## BAs (space group F-43m) doped with Si to 2.3×10²¹ cm⁻³ (6.25% substitution of B), periodic array of neutral dopants, at the undoped r2SCAN lattice, no spin-orbit coupling
LAK on r2SCAN geometries results
remark: not checked against measurements
no. of mobile electrons per dopant atom: 1

## InSb (F-43m) with Si on 3.12% of the In sites (4.5×10²⁰ cm⁻³), periodic array of neutral dopants, at the undoped r2SCAN+rVV10 lattice, no spin-orbit coupling
DFT (r2SCAN) results
remark: not checked against measurements
no. of mobile electrons per dopant atom: 1